Simulation summary

an O vacancy with added H near the interface of SiO2 on Si(001), 1.1 Å into the amorphous SiO2 from interface 1 by HSE06 (remark: one site in one model; this method missed its lab check) -> A_iso(29Si) of the atom with the highest spin population, q = 0 -939.8 MHz
near-interfacial V_O in an amorphous ZrO2/SiO2 bilayer, both layers amorphous, 5.6 Å into the amorphous SiO2 from interface 2, at a site bonded to 2 Si by HSE06 (remark: one site in one model; this method missed its lab check) -> A_iso(29Si) of the atom with the highest spin population, q = +1 -1235.1 MHz
a Si dangling bond (backed by two Si and one Ge) with N in place of the Si near the interface of SiO2 on Si0.5Ge0.5(001) strained to Si, 0.8 Å into the Si0.5Ge0.5 from interface 2 by HSE06 (remark: one site in one model; this method missed its lab check) -> A_iso(29Si) of the atom with the highest spin population, q = -1 -276.1 MHz
S_Si–H complex near the Si(001)/Si4O5N2 interface, 2.9 Å into the Si from interface 1 by HSE06 (remark: one site in one model; this method missed its lab check) -> A_iso(29Si) of the atom with the highest spin population, q = 0 -268.8 MHz
oxygen vacancy near the SiO2/GaN(1-100) interface, 2.3 Å into the amorphous SiO2 from interface 1, at a site bonded to 2 Si by HSE06 (remark: one site in one model; this method missed its lab check) -> A_iso(29Si) of the atom with the highest spin population, q = +1 -1036.2 MHz
Ge vacancy near the SiO2/strained Si0.75Ge0.25(110) interface (in-plane lattice parameter of Si), 2.8 Å into the Si0.75Ge0.25 from interface 1, at a site bonded to 4 Si by HSE06 (remark: one site in one model; the defect moves or rebonds away from this site; its rebonding leaves an atom further out short of a bond; this method missed its lab check) -> A_iso(29Si) of the atom with the highest spin population, q = -3 -655.2 MHz
N vacancy near the interface of SiO2 on Si3N4 (model 2), 0.4 Å into the amorphous SiO2 from interface 2, at a site bonded to 3 Si by HSE06 (remark: one site in one model; the defect moves or rebonds away from this site; this method missed its lab check) -> A_iso(29Si) of the atom with the highest spin population, q = 0 -1155.1 MHz
Si-site vacancy close to the interface of a HfO2/SiO2 bilayer on Si(110), 6.5 Å into the Si from interface 1, the upper (110) face of Si against SiO2, at a site bonded to 4 Si by HSE06 (remark: one site in one model; this method missed its lab check) -> A_iso(29Si) of the atom with the highest spin population, q = -1 -352.3 MHz
a Si vacancy near the interface of Hf0.5Zr0.5O2/SiO2 on Si(001), 7.2 Å into the Si from interface 1, the upper (001) face of Si against SiO2, at a site bonded to 4 Si by HSE06 (remark: one site in one model; this method missed its lab check) -> A_iso(29Si) of the atom with the highest spin population, q = +1 -296.9 MHz
Si vacancy near the interface of a pseudomorphic Ge layer grown on Si(001), 0.7 Å into the Si from interface 1, at a site bonded to 2 Ge + 2 Si by HSE06 (remark: one site in one model; this method missed its lab check) -> A_iso(29Si) of the atom with the highest spin population, q = -1 -353.5 MHz
near-interfacial V_N (H added) in Si3N4/Si(001), 2.1 Å into the amorphous Si3N4 from interface 1 by HSE06 (remark: one site in one model; the defect moves or rebonds away from this site; this method missed its lab check) -> A_iso(29Si) of the atom with the highest spin population, q = -1 -938.9 MHz